First-principles data

At the RPBE level, a (0001)-oriented hexagonal TmNb3MoS8 surface (space group P63/mmc, hexagonal) (remark: on (0001), nearest to Tm) shows a RPBE dissociative adsorption energy of CO2 (adjacent fragments) of 0.48 eV.

According to RPBE, the (120) surface of Pd3PtInAl (space group Pmn21) (remark: on (120), C next to Pt, O to Al and In) has a RPBE dissociative adsorption energy of CO2 (adjacent fragments) of -0.31 eV.